Computed values

| Compound | Space group | System | Functional | Work function [eV] |
|---|---|---|---|---|
| SrMgAg | - | (100) surface slab, ~8 Å thick, indexed on the ordered crystal's axes, outermost Ag replaced by Pt | r²SCAN | 3.39 |
| (0001)-oriented Nb₂W₅ surface | R3̄m | 12.9 Å thick layer | MGGAC | 4.30 |
| (110)-oriented ordered MgZr₀.₅Ti₀.₅ surface | P4mm | 8.4 Å thick layer | WC | 3.58 |
| (110)-oriented MgLaAgIn surface | F4̄3m | 5.1 Å thick layer | r2SCAN+SOC | 3.27 |